First-principles data

- Ge(110):H (1 H per top Ge), etch step (*Ge)(*GeH)GeF2 → the surface without it + GeF2(g) (GeF2 leaving; once the site has reacted with 1 HF), 1.36 nm² surface cell: HSE06-D3(BJ)//r²SCAN+rVV10 (remark: its k-points omit Γ, so the gap may be too wide) calculated initial thin-slab band gap including surface states 2.41 eV, slab valence band maximum (VBM) including surface states, relative to vacuum, before reaction -5.41 eV, slab LUMO energy vs. vacuum before the reaction step -3.01 eV, calculated thin-slab bandgap (transition state, surface states included) 1.11 eV, calculated HOMO–LUMO gap of the thin slab after the step (including surface states, any gaseous product removed) 1.76 eV, E_HOMO − E_vac of the slab (after the step, any gaseous product desorbed) -5.18 eV
- bare (110) face of GaAs, C atom (bonded to 3 H and Al, and to Ga of the surface) of intact adsorbed AlMe3, adsorption density 0.74 nm⁻²: r²SCAN on r²SCAN+rVV10 geometries Bader charge on C in the ground state -0.61 e, Bader atomic charge q(C) in the core-hole final state, hole charge counted -1.37 e, adsorbate's uptake of Bader electrons in response to core ionisation (overstates the charge transfer) 0.37
- Mg substituting for Al at the Σ5 (310)[001] symmetric tilt grain boundary in θ-CuAl2, segregant areal density 2.2 nm^-2: r2SCAN (remark: may include another fault beside the boundary) minimum Mg–Al separation 2.81 angstrom, minimum Mg–Cu separation 2.90 angstrom, Mg solute Bader net charge 1.57 e, extra boundary-normal displacement of the grains compared with the clean boundary (positive = expansion) 0.04 angstrom
- amorphous InGaZnO_x (In/Ga/Zn molar ratio 2/3/1), O atom (bonded to 1 In and 2 Ga; 3.31 Å from the defect) at an O vacancy (charge +2; the missing O was bonded to 2 In and 2 Ga; nearest metals Ga at 2.2 Å, In at 2.4 Å, In at 2.5 Å, Ga at 3.0 Å and Ga at 3.3 Å): LAK on r²SCAN geometries (remark: such values missed their lab check; a learned potential made the glass) nuclear quadrupole coupling constant C_Q of ¹⁷O 5.31 MHz
- N substituting for O near the SiO2/Al0.25Ga0.75N interfaces on both polar faces, 1.3 Å into the amorphous SiO2 from interface 1, the metal face, (0001), of Al0.25Ga0.75N against SiO2, at a site bonded to 1 Ga + 2 Si, Fermi level at the VBM of Al0.25Ga0.75N, against N2 molecules and O2 molecules: r2SCAN (remark: one site in one model; not checked against measurements) formation energy of the +1 charge state 4.70 eV, formation energy of the 0 charge state 4.19 eV, formation energy of the -1 charge state 5.36 eV
- rutile-type TiO2–ZrO2 superlattice with (101) interfaces, cation planes per layer: 1/3, stress: zero, SG Pc, axes: ideal rutile: r²SCAN+rVV10 (remark: not checked against measurements; undoped rutile TiO2 comes out much too soft) mean Ti polar displacement ⟨ua⟩ 0.150 angstrom, mean Ti polar displacement along the b axis 0.000 angstrom, average Ti polar off-centering along c 0.076 angstrom
- Sc-doped polar orthorhombic HfO2 (Pca2₁) with Sc on 12.5% of cation sites and charge-compensating vacancies on 3.12% of O sites, (001) film, +2% biaxial strain, Hf28Sc4O62 SQS cell, homogeneous polarization switching with polar and spacer layers interchanged: r²SCAN+rVV10 (remark: this method missed its lab check; the path passes a structure below both polar states; real films switch at far lower fields) Ec,int from the path's maximum slope, forward direction 21.4 MV/cm, intrinsic coercive field from the maximum slope of the switching path, backward 14.8 MV/cm
- an O vacancy near the interface of amorphous Al2O3 on amorphous SiO2, 4.7 Å into the amorphous SiO2 from interface 1, at a site bonded to 2 Si: HSE06 (remark: one site in one model; a metastable level; the carrier is trapped on other atoms nearby; its rebonding leaves an atom further out short of a bond; this method missed its lab check) mass-weighted displacement ΔQ between charge states +2 and +1 3.3 amu^½ Å
- chlorinated α-Al2O3(0001), with 5.1 terminal Cl and 5.1 bridging OH per nm², band of the bend of OH bonded to three Al (mixed with the antisymmetric Al-O stretch of OH bonded to three Al; the lower in wavenumber of 2 such; 7 modes per cell), cell area 1.4 nm²: PBEsol (remark: not checked against measurements; less sure, as it couples to atoms that were held) integrated IR absorption intensity per cell, polarised along the surface normal 260 km/mol
- amorphous indium gallium magnesium oxide (In:Ga:Mg = 1:1:1 in atomic ratio) with interstitial hydrogen, N = 154 atoms, sample 2: HSE06 + transition-state theory with r²SCAN prefactors (remark: a learned potential made the glass; the activation energy is too high, to judge by measurements on In-Ga-Zn oxides) log10 D (cm²/s) at 100 °C, q = +1 -15.1, log10 D (cm²/s) at 200 °C, q = +1 -12.5, log10 D (cm²/s) at 300 °C, q = +1 -10.8, log10 D (cm²/s) at 400 °C, q = +1 -9.7
- 4H-SiC(1-100)/SiO2 interface structure, C atom (bonded to 3 Si at 1.78 to 1.80 Å; 3.3 Å from the defect's centre; 1.2 Å into the 4H-SiC from the interface) at interstitial C (charge 0; 1.1 Å into the amorphous SiO2 from the interface) in a stack: r²SCAN ΔSCF on HSE06 geometries (remark: atoms' shifts narrowly missed their lab check; one small model of the interface) C 1s core-level shift (CLS) referenced to the same atom in the defect-free cell -3.23 eV
- w-aluminum nitride, Ti-Zr pair (Ti_{Al}–Zr_{Al}), charge -1, spin 1/2, about Cs symmetry, nucleus: Ti with 4 N at 2.01 to 2.09 Å, part of the defect, 2.66 Å from the atom with the most spin: HSE06 (remark: transition-metal guests' couplings missed their lab check; the ground state is unsure) smallest-magnitude principal value of the ⁴⁷Ti hyperfine tensor 1.08 MHz, ⁴⁷Ti principal hyperfine coupling constant (intermediate in magnitude) -2.87 MHz, principal value of A(⁴⁷Ti) with the largest magnitude -22.5 MHz, core contribution to A_iso(⁴⁷Ti) -2.56 MHz
- reaction Mo(N(CH3)2)4* → Mo(CH3NCH2)(N(CH3)2)3* + H* on Si-terminated tetragonal MoSi2(112) precovered with 4.8 H per nm², surface cell area 1.65 nm²: RPBE//rev-vdW-DF2 (remark: the surface itself rearranges; the clean surface was searched harder than the layer; the clean surface's value is doubtful) transition-state energy relative to that on the clean surface, both referenced to the gas phase 0.12 eV
- ordered Hf0.5Zr0.5O2 (Pc), F-La pair (F_{O}–La_{Zr}), polar orthorhombic phase, Hf and Zr in alternate (001) planes, charge -1, spin 1/2, on the O site with 1 Hf and 2 Zr at a mean 2.11 Å, about C1 symmetry, nucleus: O with 2 Hf at 2.13 to 2.19 Å and 2 Zr at 2.14 to 2.17 Å, 2.17 Å from the atom with the most spin: HSE06 (remark: this charge is never the stable one) ¹⁷O isotropic hyperfine coupling constant -1.94 MHz, anisotropic part b of the ¹⁷O hyperfine interaction (A∥ = a_iso + 2b) -6.50 MHz, ¹⁷O CQ -0.85 MHz, EFG asymmetry (Vxx − Vyy)/Vzz 0.72, net spin within the atom's Voronoi cell 0.077 electrons, p-projected spin magnetization within the atom's PAW sphere 0.019 electrons
- low-density non-crystalline InGaZnO4 (mass density 5.24 g/cm³), O vacancy with one H 2.5 Å away (charge 0; as H on metal; the missing O was bonded to 1 Ga and 2 Zn; the metals nearest to the vacant site are Ga at 1.7 Å, Zn at 1.8 Å, Zn at 2.2 Å, Ga at 3.5 Å and Zn at 3.6 Å): LAK on r²SCAN geometries (remark: not checked against measurements; a learned potential made the glass; this form is never the stable one in HSE06) standard deviation of the full EPR spectrum due to In, Ga and H hyperfine splittings 41.3 mT, overall ESR hyperfine broadening from In, Ga and H nuclei (standard deviation σ, single dominant nucleus excluded) 5.7 mT, spin participation ratio (as a fraction of a cell of about 170 atoms) 0.047
- tungstenite (tungsten disulfide) (P63/mmc), C-C pair (C_{S}–C_{S}), 2H polytype, at the measured lattice, charge -1, D3h symmetry, local vibrational mode: the 2nd highest of 5, shared by the defect's C and C, 2-fold degenerate: r2SCAN fraction of the mode's kinetic energy on one of the two C atoms of the defect 0.50, fractional contribution to the mode's kinetic energy from the defect's other carbon atom 0.49